compound & symmetry & case & functional & remark & result \\
\hline
Ba2CaS3(100) surface & Immm & 8.6 Å film & TASK & - & CBM depth below vacuum 0.33 eV \\
Gd2Ni8SiGe & Immm & - & r²SCAN & - & excess enthalpy over a mechanical mixture of Cmmm GdNi4Si and Cmmm GdNi4Ge -0.040 meV atom⁻¹; polycrystalline Poisson's ratio ν (Hill average) 0.305; longitudinal wave velocity of the polycrystalline aggregate 5.370 km/s; transverse wave speed cT in a polycrystalline solid 2.845 km/s; Debye temperature from elastic constants 396.2 K \\
GeSi3 & P-4m2 & neutral vacancy on the Si sublattice (VSi) (site 5 of 5), 48-atom cell, Si-rich & GGA-PBEsol & - & formation energy E_f 2.50 eV \\
TiTaRu4Al2 & P4/mmm & neutral Ti vacancy, 32-atom cell & r²SCAN & - & avg. 1NN radial relaxation around the defect (+ outward, − inward) -0.035 angstrom; maximum host-atom displacement 0.036 angstrom \\
LaGa2Al2 & I4/mmm & - & GGA-PBEsol & - & near-Fermi-level density of states (DOS, window half-width ≈ 0.4 eV) 0.436 states/eV per atom \\
Y2Ni2Cu3 & C2/m & (100) surface, 13.2 Å film & HISS & - & calculated band gap Eg 0.00 eV \\
AuHS & Aem2 & nanosheet, 2 layers & HSE06+D3 & - & calculated minimum direct energy gap 3.043 eV \\
ScZn2 & P-62m & neutral vacancy on the Sc sublattice (VSc), 27-atom cell, Sc-rich & HSE & doubtful: it includes the strain energy of another functional's geometry & formation energy E_f 2.51 eV \\
antifluorite dimagnesium germanide(110) surface & Fm-3m & 9.0 Å film & r²SCAN & - & CBM depth below vacuum 3.32 eV \\
Mg3RhCu2In3 & P-62m & - & SOGGA & doubtful: it includes the strain energy of another functional's geometry & heat of formation -0.15 eV/atom \\
Ba2LaFe3O9 & P-3m1 & neutral La antisite on the Ba site (LaBa), 45-atom cell & HSE & - & near-Fermi-level density of states (DOS, window half-width ≈ 0.4 eV) 0.080 states/eV per atom; near-EF spin polarization 100 %; total spin magnetic moment of the cell 40 μ_B; maximum spin magnetic moment on a single atom 3.963 μ_B \\
Pt2Pd4In & C2/m & - & DFT-LDA & - & near-Fermi-level density of states (DOS, window half-width ≈ 0.2 eV) 0.980 states/eV per atom \\